DFT results

PBE predicts that Nb2Se3Te (space group P-3m1) (P-3m1 ordering, 20% unlike pairs) (remark: doubtful: it includes the strain energy of another functional's geometry) has an energy per atom referenced to the P3m1-ordered phase with 20% unlike pairs of 3.002 meV atom⁻¹.
SevenNet-l3i5 (machine-learned potential) gives Y2LuScO6 (space group P3m1) (P3m1 ordering, 30% unlike pairs) an energy per atom referenced to the P3m1-ordered phase with 20% unlike pairs of 0.497 meV atom⁻¹.